DFT results

2H-CdI2 in P-3m1, (0001) surface, against: CdTe by HSE06, as a correction to r2SCAN+rVV10 => ionisation energy by HSE06 6.90 eV, electron affinity by HSE06 3.61 eV
Ag7Al3 in Pmmn, slab: large by DFT (r2SCAN) (remark: +2.87 eV on another face) => adsorption energy of OOH by r2SCAN 2.65 eV
Ba9Nb10O30 in P-1 by hybrid DFT (HSE06) => magnetic moment 0.1 μB/atom
Cu2SiS3 in Cmc21 by DFT (r2SCAN) (remark: no self-trapped carrier was found) => hole self-trapping energy 0.00 eV
LaRh6AlGe3 in P-6m2 by DFT (r2SCAN) => volume 16 Å³/atom
Hf5GaSn3(10-10) in P63/mcm by DFT (r2SCAN) => work function 4.4 eV
Cu2ZnIn2S5 in C2221 by the study of doping limits (r2SCAN, against HSE06's band edges) => p-type doping limit above the valence-band top 0.22 eV, n-type doping limit below the conduction-band bottom 0.12 eV, higher doping limit 0.22 eV
LaFe4Al8 in I4/mmm by DFT (r2SCAN) => mean linear thermal expansion at 300 K in the full quasi-harmonic approximation by r2SCAN 12.2 10⁻⁶/K, share of the positive part of the expansion at 300 K that modes with a negative Grüneisen parameter cancel, by r2SCAN 0.00 %
CdZn2Se3 in Imm2 by r2SCAN+rVV10 => shear modulus 23 GPa, Young's modulus 62 GPa
Ga5As3Te3 in Pmm2 by r2SCAN+rVV10 => bulk modulus 52 GPa
stannite Cu2ZnGeSe4 by DFT (r2SCAN) => shear modulus 30 GPa, Young's modulus 79 GPa
TaGe2 in P6222 by DFT (r2SCAN) => density 11.26 g/cm³, cohesive energy 5.44 eV/atom, states at Fermi level 0.39 per eV per atom [measured: density 11.392 g/cm³ (CrSi2 type, X-ray density)]
WCuGe24Si32P6 in P1 by DFT (r2SCAN) => theoretical band gap 0.2 eV
Sr2BiRuO6 in C2/m by r2SCAN+rVV10 => volume 14 Å³/atom
Ag3Sb in Pmmn, (021) surface by DFT (r2SCAN) => work function 4.5 eV
Rh5Ge3(041) in Pbam by DFT (r2SCAN) => work function 4.8 eV
ScWO4 in P-1 by DFT (r2SCAN) => density 7.06 g/cm³, energy above competing phases 37 meV/atom, cohesive energy 6.79 eV/atom
CaAu2Al3 in C2/m, (11-3) surface by the study of adsorption in HSE06 (starting from r2SCAN's structures) => adsorption energy of O by HSE06 -2.09 eV
fergusonite LuNbO4 by hybrid DFT (HSE06) => theoretical least direct gap 5.42 eV, theoretical band gap with spin-orbit coupling 5.30 eV, density 7.73 g/cm³, energy above competing phases -90 meV/atom
LaAl11 in I41/amd by r2SCAN, harmonic => lowest optical phonon at Γ (negative if imaginary) by r2SCAN 57 cm⁻¹, highest phonon at Γ without the LO shift by r2SCAN 371 cm⁻¹, lowest phonon among the waves that double the cell (negative if imaginary) by r2SCAN 42 cm⁻¹, most imaginary phonon (negative, or 0 if there is none) by r2SCAN 0 cm⁻¹, top of the phonon spectrum by r2SCAN 371 cm⁻¹, mean phonon frequency by r2SCAN 213 cm⁻¹
W15Ru48Al in Fmm2 by DFT (r2SCAN) => formation energy -0.1 eV/atom
Y3BCl3 in I4132 by DFT (r2SCAN) => magnetic moment 0.0 μB/atom
chalcopyrite AgAlTe2(110) by HSE06, as a correction to r2SCAN+rVV10 => ionisation energy by HSE06 at the most stable face 5.64 eV, electron affinity by HSE06 3.33 eV
ordered Mg0.25Cd0.75Te in P-43m, start: r²SCAN, carriers: electrons by G0W0@r2SCAN => electron mass by G0W0, in the lightest direction 0.14 mₑ, electron mass by G0W0, in the heaviest direction 0.14 mₑ, density-of-states mass of the electrons by G0W0 0.13 mₑ, assured density-of-states mass of the electrons by G0W0 0.13 mₑ, complexity factor of the electrons by G0W0 0.9, assured complexity factor of the electrons by G0W0 0.9
Fe8Co in I4/mmm by DFT (r2SCAN) => magnetic moment 2.6 μB/atom
CaTiO3 in P63/mmc by DFT (r2SCAN) => theoretical band gap 2.4 eV [measured: CaTiO3 (perovskite, Pnma): band gap 3.5 eV (approximate)]
Ti4In2C in I41/amd by DFT (r2SCAN) => volume 16 Å³/atom
LiSrYS3 in Pnma by DFT (r2SCAN) => bulk modulus 52 GPa
Ba3Cr2S6 in R-3c by DFT (r2SCAN) => bulk modulus 58 GPa
HfTa3Si2(131) in Fmm2 by DFT (r2SCAN) => surface energy 2.6 J/m2
ZnNiGeO4 in Pnma by r2SCAN+U (remark: the magnetic order is undecided) => magnetic moment 0.3 μB/atom
Sb(NS2)8(AsF6)7F6 in C2/m by rev-vdW-DF2 => magnetic moment 0.0 μB/atom